DFT results

compound & case & method & remark & log10 of the forward rate constant in s⁻¹ at 200 °C & log10 of the forward rate constant in s⁻¹ at 300 °C & log10 of the forward rate constant in s⁻¹ at 400 °C \\
\hline
reaction SiH3N(CH3)2* → N(CH3)2* + SiH3* on Ni-terminated δ-Ni2Si(100) (axes b < a < c) precovered with 5.7 Cl per nm² & periodic surface cell of 1.05 square nanometres & harmonic transition-state theory on optB88-vdW//rev-vdW-DF2 & the same calculation in rev-vdW-DF2 missed its lab check on clean surfaces' barriers; the layer rearranges into a higher form than its reference, and a lower one may exist; it may split as it lands; may be too fast, as any rise to the separated fragments isn't counted & 2.7 & 4.2 & 5.2 \\